Formula & Space group & Case & Functional & two-signed Seebeck coefficient S (T = 900 K) [μV/K] \\
\hline
1T-SnSe2 & P-3m1 & temperature: 900, bands: hse06, doping: 19 & Boltzmann transport in two models of scattering (r2SCAN's bands fitted to HSE06's, with spin-orbit coupling) & -25 \\
ilmenite-type CuO3V & R-3, rhombohedral & temperature: 900, bands: hse06, doping: 19 & Boltzmann transport in two models of scattering (r2SCAN's bands fitted to HSE06's, with spin-orbit coupling) & 0.0 \\
As4PbSiZn2 & I-4, tetragonal & temperature: 900, bands: hse06, doping: 19 & Boltzmann transport in two models of scattering (r2SCAN's bands fitted to HSE06's, with spin-orbit coupling) & -166 \\
InSbSe4 & P2/m, monoclinic & temperature: 900, bands: hse06, doping: 20 & Boltzmann transport in two models of scattering (r2SCAN's bands fitted to HSE06's, with spin-orbit coupling) & 0.0 \\
CdGa4SSb4 & R3m, rhombohedral & temperature: 900, bands: hse06, doping: 19 & Boltzmann transport in two models of scattering (r2SCAN's bands fitted to HSE06's, with spin-orbit coupling) & -96 \\
AgZnInSe3 & Cm & temperature: 900, bands: hse06, doping: 19 & Boltzmann transport in two models of scattering (r2SCAN's bands fitted to HSE06's, with spin-orbit coupling) & -122 \\